DFT results

[r²SCAN+rVV10//rev-vdW-DF2] reaction Ru(EtCp)(dmpd)* → Ru(cyclo[C(CHCH3)CHCHCHCH])(dmpd)* + H* on Ru(0001) precovered with 0.6 dmpd per nm², 1.59 nm² cell, dmpd: 2,4-dimethylpentadienyl (remark: the same calculation in rev-vdW-DF2 missed its lab check on clean surfaces' barriers; any barrier to entering the layer is left out): transition-state level on the energy profile, with the gas-phase reactant as zero = -1.29 eV
[r²SCAN+rVV10//rev-vdW-DF2] dissociation of adsorbed Si₂H₆ into adsorbed SiH₃SiH₂ and H on Br-precovered Mo(110) (3.6 Br atoms per nm²), supercell area of 1.12 nm² (remark: the same calculation in rev-vdW-DF2 missed its lab check on clean surfaces' barriers; a reactant or product has no intact minimum; further bonds break past the saddle): transition-state level on the energy profile, with the gas-phase reactant as zero = -4.30 eV